Computed values

TaNbCP [P-6m2, #187], (11-20) face, 6.1 Å thick / PBEsol (remark: doubtful: the cells may differ in a second way, such as a distortion that only some of them made, so their differences needn't come from the stated change) / D(E) averaged from about 0.2 eV below to about 0.2 eV above EF: 0.634 states/eV per atom
Au3CuSn4 [C2/m, #12] / PBE+D3 / D(E) averaged from about 0.2 eV below to about 0.2 eV above EF: 0.321 states/eV per atom
W3Mo [Cmmm, #65], (010) face, 9.0 Å thick / r²SCAN / D(E) averaged from about 0.2 eV below to about 0.2 eV above EF: 0.701 states/eV per atom
TiMoCo2Si2 [Pmn21, #31], (100) face, 3.6 Å thick / revPBE / D(E) averaged from about 0.2 eV below to about 0.2 eV above EF: 1.216 states/eV per atom
L10 PdAu [P4/mmm, #123] / AM05 (remark: doubtful) / D(E) averaged from about 0.2 eV below to about 0.2 eV above EF: 0.665 states/eV per atom
HfVO4 [P-421m, #113], (100) face, 7.0 Å thick / WC (remark: doubtful) / D(E) averaged from about 0.2 eV below to about 0.2 eV above EF: 0.183 states/eV per atom
NiAl, (110) film, about 12 Å thick, with Fe for the outermost Al / PBEsol / D(E) averaged from about 0.2 eV below to about 0.2 eV above EF: 0.686 states/eV per atom / spin polarization P close to the Fermi level: -42.69 % / largest local spin magnetic moment μ_spin: 2.994 Bohr magnetons
AuGa [Pnma], (001) surface, 9.7 Å film / optB88-vdW (remark: doubtful) / D(E) averaged from about 0.2 eV below to about 0.2 eV above EF: 0.473 states/eV per atom
Ta [Im-3m], (111) surface, 5.7 Å film / PBE / D(E) averaged from about 0.2 eV below to about 0.2 eV above EF: 1.123 states/eV per atom
TiPdSi2 [Pmn21], (100) surface, 5.9 Å film / optB88-vdW / D(E) averaged from about 0.2 eV below to about 0.2 eV above EF: 0.692 states/eV per atom
BaHgPb [C2/m, #12], (001) face, 18.3 Å thick / r2SCAN+rVV10 / D(E) averaged from about 0.2 eV below to about 0.2 eV above EF: 0.349 states/eV per atom
CuInAl [Fmmm, #69] / PBE / D(E) averaged from about 0.2 eV below to about 0.2 eV above EF: 0.352 states/eV per atom
D019 Mg3Cd, (0001) face, 10.2 Å thick / PW91 / D(E) averaged from about 0.2 eV below to about 0.2 eV above EF: 0.466 states/eV per atom
NiZnS4 [P21/c, #14], (010) face, 11.4 Å thick / PBEsol / D(E) averaged from about 0.2 eV below to about 0.2 eV above EF: 0.460 states/eV per atom
Mg [Fm-3m], (001) surface, 11.3 Å film / PBE / D(E) averaged from about 0.2 eV below to about 0.2 eV above EF: 0.514 states/eV per atom
Si2CGe [Pmn21, #31] / r²SCAN / D(E) averaged from about 0.2 eV below to about 0.2 eV above EF: 0.106 states/eV per atom